First-principles data

bare Ta(110) substrate, ordered monolayer of the alkyne C6H10 (R-C≡CH → RCC* + ½ H2, R = butyl), packing density 5.21 molecules/nm², 2 per supercell by rev-vdW-DF2 → number of gauche defects in the chains 0 per cell, number of adsorbate–surface bonds averaged over the molecules 6 per molecule, mean d(C_mol–Ta_surf) 2.24 Å